DFT results

ZnAgLaAs2 (space group P3m1, no. 156) / r²SCAN+rVV10 / magnetization M 0.00 μ_B/atom